Relaxed structures from a DFT study of chd adsorbed on Mo(110) precovered with 5.3 Br per nm²

They can include metastable forms and reference structures, such as a clean host or a free molecule. Learned potentials proposed many of the starting structures, and made any amorphous part.

A slab (Br6C6H8Mo64), relaxed in rev-vdW-DF2 with the first 32 atoms held:
84
Lattice="10.9074 0 0 -3.6358 10.2836 0 0 0 25" pbc="T T F"
Mo 0 0 6
Mo 2.727 0 6
Mo 5.454 0 6
Mo 8.181 0 6
Mo -0.909 2.571 6
Mo 1.818 2.571 6
Mo 4.545 2.571 6
Mo 7.272 2.571 6
Mo -1.818 5.142 6
Mo 0.909 5.142 6
Mo 3.636 5.142 6
Mo 6.363 5.142 6
Mo -2.727 7.713 6
Mo 0 7.713 6
Mo 2.727 7.713 6
Mo 5.454 7.713 6
Mo 0.909 1.285 8.226
Mo 3.636 1.285 8.226
Mo 6.363 1.285 8.226
Mo 9.089 1.285 8.226
Mo 0 3.856 8.226
Mo 2.727 3.856 8.226
Mo 5.454 3.856 8.226
Mo 8.181 3.856 8.226
Mo -0.909 6.427 8.226
Mo 1.818 6.427 8.226
Mo 4.545 6.427 8.226
Mo 7.272 6.427 8.226
Mo -1.818 8.998 8.226
Mo 0.909 8.998 8.226
Mo 3.636 8.998 8.226
Mo 6.363 8.998 8.226
Mo 5.469 0.001 10.445
Mo 8.185 0.004 10.442
Mo 1.808 2.582 10.446
Mo 4.533 2.558 10.437
Mo 9.996 2.554 10.434
Mo 0.899 5.135 10.429
Mo 6.344 5.146 10.447
Mo -2.723 7.721 10.448
Mo 7.271 2.573 10.461
Mo 3.631 5.162 10.453
Mo 9.078 5.152 10.48
Mo -0.005 7.715 10.49
Mo 2.743 7.7 10.49
Mo 5.437 7.701 10.459
Mo -3.623 10.283 10.465
Mo -0.917 10.279 10.503
Mo 6.396 9.016 12.538
Mo 3.725 1.286 12.602
Mo 6.303 1.302 12.604
Mo 9.064 1.28 12.614
Mo 2.725 3.841 12.562
Mo 8.161 3.832 12.62
Mo -0.024 3.856 12.588
Mo 5.483 3.895 12.629
Mo 1.79 6.333 12.642
Mo -0.962 6.443 12.638
Mo 0.88 9.032 12.629
Mo 0.865 1.372 12.691
Mo 7.302 6.436 12.672
Mo -1.785 8.998 12.732
Mo 3.652 9.043 12.655
Mo 4.662 6.383 12.802
H 8.464 3.525 14.614
Br 0.275 5.338 14.738
C 6.092 6.341 14.718
Br 3.08 7.404 14.713
Br -3.472 9.986 14.75
Br 7.545 0.547 14.782
Br 2.592 2.329 14.758
C 6.198 3.808 14.771
C 5.403 5.047 14.769
C 7.567 6.33 14.898
Br -0.208 8.944 15.003
H 5.631 2.962 15.178
H 5.597 7.197 15.187
H 7.946 7.308 15.216
C 7.621 3.863 15.317
H 4.442 5 15.291
C 7.988 5.231 15.852
H 7.735 3.086 16.093
H -1.849 5.285 16.084
H 7.453 5.383 16.812

A slab (Br6C6H8Mo64), relaxed in rev-vdW-DF2 with the first 32 atoms held:
84
Lattice="10.9074 0 0 -3.6358 10.2836 0 0 0 25" pbc="T T F"
Mo 0 0 6
Mo 2.727 0 6
Mo 5.454 0 6
Mo 8.181 0 6
Mo -0.909 2.571 6
Mo 1.818 2.571 6
Mo 4.545 2.571 6
Mo 7.272 2.571 6
Mo -1.818 5.142 6
Mo 0.909 5.142 6
Mo 3.636 5.142 6
Mo 6.363 5.142 6
Mo -2.727 7.713 6
Mo 0 7.713 6
Mo 2.727 7.713 6
Mo 5.454 7.713 6
Mo 0.909 1.285 8.226
Mo 3.636 1.285 8.226
Mo 6.363 1.285 8.226
Mo 9.089 1.285 8.226
Mo 0 3.856 8.226
Mo 2.727 3.856 8.226
Mo 5.454 3.856 8.226
Mo 8.181 3.856 8.226
Mo -0.909 6.427 8.226
Mo 1.818 6.427 8.226
Mo 4.545 6.427 8.226
Mo 7.272 6.427 8.226
Mo -1.818 8.998 8.226
Mo 0.909 8.998 8.226
Mo 3.636 8.998 8.226
Mo 6.363 8.998 8.226
Mo 2.733 0 10.448
Mo 8.156 -0.001 10.438
Mo 3.64 5.143 10.444
Mo -0.008 7.701 10.428
Mo 7.259 10.273 10.437
Mo 1.838 2.553 10.465
Mo 4.534 2.562 10.47
Mo 7.284 2.583 10.468
Mo 9.99 2.572 10.464
Mo 6.375 5.139 10.462
Mo 9.075 5.141 10.477
Mo 0.917 5.151 10.47
Mo -2.706 7.709 10.469
Mo 2.719 7.714 10.454
Mo 5.461 7.725 10.468
Mo 1.8 10.279 10.457
Mo 0.961 1.265 12.546
Mo 9.161 1.271 12.63
Mo -0.051 3.865 12.565
Mo 5.488 3.888 12.576
Mo 1.779 6.416 12.597
Mo 4.488 6.414 12.567
Mo -1.796 8.961 12.587
Mo 0.924 9.037 12.604
Mo 6.277 9.082 12.587
Mo 6.411 1.296 12.662
Mo 2.763 3.83 12.695
Mo 8.188 3.878 12.7
Mo -0.854 6.44 12.723
Mo 7.298 6.423 12.681
Mo 3.589 8.989 12.698
Mo 3.784 1.224 12.832
H 4.236 8.671 14.514
Br 9.632 2.837 14.742
Br 7.539 8.384 14.73
C 1.939 8.927 14.655
C 5.262 1.134 14.754
Br 2.148 2.101 14.767
Br 6.718 4.803 14.78
Br 3.133 5.59 14.758
C 1.024 10.088 14.764
C 6.73 1.216 14.86
H 1.456 8.01 15.013
H 4.72 1.951 15.238
H 7.049 2.211 15.184
Br -0.501 6.301 15.23
C 3.359 9.035 15.203
H 0.113 9.935 15.353
C 7.365 0.132 15.705
H 8.462 0.246 15.722
H 3.492 8.263 15.981
H 7.014 0.24 16.751

A slab (Br6C6H8Mo64), relaxed in rev-vdW-DF2 with the first 32 atoms held:
84
Lattice="10.9074 0 0 -3.6358 10.2836 0 0 0 25" pbc="T T F"
Mo 0 0 6
Mo 2.727 0 6
Mo 5.454 0 6
Mo 8.181 0 6
Mo -0.909 2.571 6
Mo 1.818 2.571 6
Mo 4.545 2.571 6
Mo 7.272 2.571 6
Mo -1.818 5.142 6
Mo 0.909 5.142 6
Mo 3.636 5.142 6
Mo 6.363 5.142 6
Mo -2.727 7.713 6
Mo 0 7.713 6
Mo 2.727 7.713 6
Mo 5.454 7.713 6
Mo 0.909 1.285 8.226
Mo 3.636 1.285 8.226
Mo 6.363 1.285 8.226
Mo 9.089 1.285 8.226
Mo 0 3.856 8.226
Mo 2.727 3.856 8.226
Mo 5.454 3.856 8.226
Mo 8.181 3.856 8.226
Mo -0.909 6.427 8.226
Mo 1.818 6.427 8.226
Mo 4.545 6.427 8.226
Mo 7.272 6.427 8.226
Mo -1.818 8.998 8.226
Mo 0.909 8.998 8.226
Mo 3.636 8.998 8.226
Mo 6.363 8.998 8.226
Mo 5.466 0.002 10.445
Mo 1.805 2.577 10.431
Mo 4.53 2.566 10.43
Mo 7.293 2.567 10.447
Mo 6.36 5.133 10.433
Mo 2.73 0.014 10.465
Mo -0.901 2.553 10.469
Mo -1.81 5.129 10.476
Mo 3.624 5.144 10.456
Mo 0.921 5.152 10.468
Mo 0.013 7.703 10.471
Mo 2.712 7.712 10.48
Mo 5.466 7.724 10.484
Mo 8.17 7.721 10.454
Mo 4.56 10.276 10.47
Mo 7.252 10.271 10.46
Mo 5.481 3.853 12.544
Mo -1.857 8.988 12.543
Mo 6.379 1.235 12.573
Mo 3.602 1.324 12.581
Mo 2.773 3.828 12.615
Mo 8.238 3.837 12.602
Mo -0.857 6.408 12.606
Mo 4.524 6.403 12.568
Mo 3.619 9.021 12.624
Mo 0.927 1.294 12.719
Mo 9.122 1.304 12.684
Mo -0.018 3.84 12.723
Mo 1.832 6.421 12.7
Mo 7.269 6.403 12.667
Mo 6.315 8.948 12.746
Mo 0.935 8.995 12.71
H 8.449 2.063 14.393
C 10.388 0.881 14.723
Br 6.827 4.6 14.724
Br 4.883 0.648 14.757
C 1.064 2.792 14.752
Br 3.276 5.394 14.76
Br 0.461 7.371 14.796
Br 7.952 8 14.758
C 0.849 1.37 14.879
H 2.071 3.134 15.005
C -0.058 3.706 14.964
Br 4.492 8.661 15.011
H 6.634 10.141 15.076
C 9.254 1.76 15.199
H 0.255 4.687 15.339
H 1.601 0.747 15.372
C 9.752 3.07 15.798
H 8.615 1.188 15.892
H 8.925 3.768 15.971
H -0.732 2.819 16.793

A slab (Br6C6H8Mo64), relaxed in rev-vdW-DF2 with the first 32 atoms held:
84
Lattice="10.9074 0 0 -3.6358 10.2836 0 0 0 25" pbc="T T F"
Mo 0 0 6
Mo 2.727 0 6
Mo 5.454 0 6
Mo 8.181 0 6
Mo -0.909 2.571 6
Mo 1.818 2.571 6
Mo 4.545 2.571 6
Mo 7.272 2.571 6
Mo -1.818 5.142 6
Mo 0.909 5.142 6
Mo 3.636 5.142 6
Mo 6.363 5.142 6
Mo -2.727 7.713 6
Mo 0 7.713 6
Mo 2.727 7.713 6
Mo 5.454 7.713 6
Mo 0.909 1.285 8.226
Mo 3.636 1.285 8.226
Mo 6.363 1.285 8.226
Mo 9.089 1.285 8.226
Mo 0 3.856 8.226
Mo 2.727 3.856 8.226
Mo 5.454 3.856 8.226
Mo 8.181 3.856 8.226
Mo -0.909 6.427 8.226
Mo 1.818 6.427 8.226
Mo 4.545 6.427 8.226
Mo 7.272 6.427 8.226
Mo -1.818 8.998 8.226
Mo 0.909 8.998 8.226
Mo 3.636 8.998 8.226
Mo 6.363 8.998 8.226
Mo 5.469 0.001 10.444
Mo 8.186 0.004 10.442
Mo 1.809 2.582 10.446
Mo 4.534 2.558 10.436
Mo 9.996 2.555 10.435
Mo 0.899 5.135 10.429
Mo 6.344 5.146 10.447
Mo -2.722 7.723 10.447
Mo 0.013 0 10.465
Mo 7.271 2.573 10.461
Mo 3.631 5.162 10.452
Mo 9.078 5.153 10.481
Mo -0.004 7.716 10.49
Mo 2.743 7.701 10.49
Mo 5.438 7.701 10.459
Mo -0.916 10.28 10.502
Mo 6.398 9.017 12.538
Mo 3.727 1.287 12.602
Mo 6.303 1.302 12.603
Mo 9.064 1.282 12.615
Mo 2.727 3.843 12.562
Mo 8.159 3.834 12.623
Mo -0.023 3.857 12.589
Mo 5.485 3.896 12.627
Mo 1.792 6.333 12.642
Mo -0.961 6.444 12.637
Mo 0.881 9.032 12.629
Mo 0.867 1.374 12.691
Mo 7.304 6.439 12.672
Mo -1.784 9.001 12.732
Mo 3.652 9.043 12.655
Mo 4.663 6.384 12.802
H 8.483 3.542 14.613
Br 0.277 5.34 14.738
C 6.094 6.346 14.716
Br 3.081 7.403 14.714
Br -3.474 9.993 14.749
Br 7.545 0.549 14.783
Br 2.597 2.332 14.758
C 6.213 3.814 14.765
C 5.41 5.049 14.767
C 7.568 6.339 14.898
Br -0.209 8.945 15.003
H 5.65 2.963 15.169
H 5.596 7.199 15.186
H 7.945 7.32 15.213
C 7.635 3.874 15.314
H 4.452 4.998 15.292
C 7.993 5.243 15.853
H 7.751 3.095 16.088
H -1.845 5.304 16.087
H 7.454 5.391 16.812

A slab (Br6C6H8Mo64), relaxed in rev-vdW-DF2 with the first 32 atoms held:
84
Lattice="10.9074 0 0 -3.6358 10.2836 0 0 0 25" pbc="T T F"
Mo 0 0 6
Mo 2.727 0 6
Mo 5.454 0 6
Mo 8.181 0 6
Mo -0.909 2.571 6
Mo 1.818 2.571 6
Mo 4.545 2.571 6
Mo 7.272 2.571 6
Mo -1.818 5.142 6
Mo 0.909 5.142 6
Mo 3.636 5.142 6
Mo 6.363 5.142 6
Mo -2.727 7.713 6
Mo 0 7.713 6
Mo 2.727 7.713 6
Mo 5.454 7.713 6
Mo 0.909 1.285 8.226
Mo 3.636 1.285 8.226
Mo 6.363 1.285 8.226
Mo 9.089 1.285 8.226
Mo 0 3.856 8.226
Mo 2.727 3.856 8.226
Mo 5.454 3.856 8.226
Mo 8.181 3.856 8.226
Mo -0.909 6.427 8.226
Mo 1.818 6.427 8.226
Mo 4.545 6.427 8.226
Mo 7.272 6.427 8.226
Mo -1.818 8.998 8.226
Mo 0.909 8.998 8.226
Mo 3.636 8.998 8.226
Mo 6.363 8.998 8.226
Mo 1.806 2.574 10.439
Mo 3.63 5.134 10.438
Mo 5.446 7.7 10.438
Mo 7.268 10.272 10.422
Mo 5.428 0.001 10.461
Mo 4.55 2.58 10.474
Mo 7.267 2.577 10.465
Mo 9.975 2.587 10.494
Mo -1.811 5.143 10.474
Mo 0.913 5.116 10.48
Mo 6.385 5.148 10.459
Mo -2.732 7.73 10.48
Mo 0.008 7.714 10.451
Mo 2.695 7.731 10.471
Mo -0.883 10.258 10.466
Mo 4.548 10.28 10.504
Mo 0.921 1.293 12.524
Mo 3.609 1.299 12.533
Mo 9.125 1.262 12.599
Mo 5.491 3.857 12.6
Mo 1.893 6.427 12.6
Mo -0.961 6.457 12.575
Mo 4.546 6.468 12.554
Mo 7.214 6.452 12.624
Mo -1.808 8.938 12.649
Mo 3.618 9.04 12.562
Mo 6.354 1.292 12.693
Mo 0.057 3.839 12.673
Mo 2.742 3.935 12.735
Mo 8.123 3.896 12.698
Mo 0.862 8.977 12.807
Mo 6.414 9.044 12.835
C 5.774 7.426 14.531
H 7.487 6.037 14.685
H 4.872 6.776 14.669
Br 4.573 0.546 14.806
Br 7.838 2.101 14.778
Br 1.304 2.618 14.776
Br -1.123 4.966 14.757
C 5.388 8.813 14.823
C -3.124 9.203 14.786
Br 4.376 4.21 14.926
Br 1.677 7.498 14.946
C 6.437 9.768 14.944
H -2.34 9.959 14.966
H 4.346 9.055 15.082
H 9.9 0.492 15.319
C 6.979 6.858 15.272
H -1.891 7.569 15.545
C 7.987 7.943 15.64
H 6.636 6.287 16.155
H 7.851 8.228 16.701

A slab (Br6Mo64), relaxed in rev-vdW-DF2 with the first 32 atoms held:
70
Lattice="10.9074 0 0 -3.6358 10.2836 0 0 0 25" pbc="T T F"
Mo 0 0 6
Mo 2.727 0 6
Mo 5.454 0 6
Mo 8.181 0 6
Mo -0.909 2.571 6
Mo 1.818 2.571 6
Mo 4.545 2.571 6
Mo 7.272 2.571 6
Mo -1.818 5.142 6
Mo 0.909 5.142 6
Mo 3.636 5.142 6
Mo 6.363 5.142 6
Mo -2.727 7.713 6
Mo 0 7.713 6
Mo 2.727 7.713 6
Mo 5.454 7.713 6
Mo 0.909 1.285 8.226
Mo 3.636 1.285 8.226
Mo 6.363 1.285 8.226
Mo 9.089 1.285 8.226
Mo 0 3.856 8.226
Mo 2.727 3.856 8.226
Mo 5.454 3.856 8.226
Mo 8.181 3.856 8.226
Mo -0.909 6.427 8.226
Mo 1.818 6.427 8.226
Mo 4.545 6.427 8.226
Mo 7.272 6.427 8.226
Mo -1.818 8.998 8.226
Mo 0.909 8.998 8.226
Mo 3.636 8.998 8.226
Mo 6.363 8.998 8.226
Mo 5.457 0.022 10.425
Mo 4.539 10.26 10.426
Mo 2.739 0.008 10.456
Mo 1.814 2.563 10.461
Mo 4.52 2.572 10.462
Mo 7.276 2.57 10.479
Mo 9.989 2.57 10.458
Mo 6.372 5.133 10.478
Mo 9.064 5.128 10.467
Mo 0.934 5.153 10.466
Mo 3.626 5.15 10.478
Mo -2.724 7.719 10.461
Mo 0.007 7.712 10.457
Mo 2.72 7.712 10.48
Mo 5.476 7.711 10.463
Mo 7.258 10.274 10.458
Mo 3.729 1.217 12.633
Mo 0.952 1.294 12.588
Mo 6.361 1.269 12.579
Mo 9.122 1.268 12.621
Mo 5.501 3.818 12.589
Mo -0.043 3.866 12.587
Mo -0.87 6.412 12.586
Mo 4.495 6.459 12.588
Mo -1.865 8.985 12.588
Mo 0.87 9.01 12.619
Mo 3.634 9.009 12.582
Mo 6.266 9.062 12.634
Mo 2.704 3.862 12.704
Mo 8.191 3.859 12.724
Mo 1.803 6.42 12.725
Mo 7.287 6.416 12.705
Br 2.44 1.977 14.75
Br 9.654 2.775 14.752
Br 6.75 4.731 14.791
Br 3.242 5.547 14.788
Br 0.338 7.504 14.753
Br 7.559 8.302 14.751
